Compound & Case & Method & Remark & Result \\
\hline
Si0.5Ge0.5(100), with OH on each dimer's Si and H on its Ge, on alternate sides of the row & reaction O-H* + MoO2Cl2 → O-MoO2Cl* + HCl (first ligand exchange), surface cell area 1.22 nm² & transition-state theory on r2SCAN+rVV10 & this method missed its lab check on barriers; one random arrangement of the alloy & log10 k$_{ads}$→TS (k in s⁻¹) at 300 °C 8.1; log10 k$_{ads}$→TS (k in s⁻¹) at 400 °C 8.8 \\
hydroxylated (101) surface of α-cristobalite SiO$_2$, 4.9 OH nm⁻², all single silanols & reaction O-SiH2(NHtBu)* + H2O + H2O → O-SiH2(OH)* + tBuNH2 + H2O (co-reactant's ligand exchange; following O-H* + SiH2(NHtBu)2 → O-SiH2(NHtBu)* + tBuNH2; the grafted Si is bonded to one O of the surface), surface cell area 1.63 nm² & transition-state theory on RPBE//r2SCAN+rVV10 & r2SCAN+rVV10 missed its lab check on barriers; a higher saddle may lie on the way; a lower path may exist; the products lie above the transition state & log10 k$_{ads}$→TS (k in s⁻¹) at 100 °C 0.4; log10 k$_{ads}$→TS (k in s⁻¹) at 200 °C 2.7; log10 k$_{ads}$→TS (k in s⁻¹) at 300 °C 4.1; log10 k$_{ads}$→TS (k in s⁻¹) at 400 °C 5.2 \\